{"formula": "Cr3GaN", "sg": "P-4m2", "case": "wavelength: 633, thickness: 10", "xc": "r2SCAN, from the optical spectrum", "intraband plasma frequency [eV]": 2.82}